First-principles data

CoNi3 [Cmmm, No. 65] (+2% biaxial strain parallel to (001)) was studied in vdW-DF-cx, where its mean density of states in a window of roughly ±0.2 eV centred on E_F equals 1.414 states/eV per atom, its average Fermi velocity equals 2.403 10⁵ m/s, its near-E_F spin polarization equals -77.51 % and its largest single-site spin moment (m_max) equals 1.675 μ_B. When unstrained CoNi3 (Fm-3m) is measured, the ordered moment is 1.9 μB (for Co, neutron diffraction).